DFT results

Crystal & Symmetry & Case & measured & Functional & Computed E$_{gap}$ [eV] \\
\hline
Rb$_{3}$RhH$_{6}$ & Fm$\bar{3}$m & at 3 GPa & - & HSEsol & 4.70 \\
CI$_{3}$F$_{3}$Sn & C2/m & - & - & HSE06+D3(BJ) & 2.64 \\
CsInZnSe$_{2}$ & Cmme & - & - & GW (G0W0@r²SCAN) & 0.47 \\
Ag2PdO2 & Immm & -2% biaxial strain in the (010) plane & - & r²SCAN+rVV10 & 0.27 \\
HfTi$_{7}$O$_{16}$ & P1 & +2% uniaxial strain along [001], other dimensions held & - & r²SCAN & 2.80 \\
YGe$_{2}$ & I4$_{1}$/amd & +2% biaxial strain in the (001) plane & unstrained YGe2 (Cc (tetragonal), I41/amd): band gap 0 eV (a metal, no gap) & LDA & 0.00 \\
Pb$_{3}$Mg$_{3}$S$_{2}$Se$_{4}$ & Cm & - & - & r²SCAN & 1.50 \\
MgScTa & I4mm & - & - & MS2 & 0.00 \\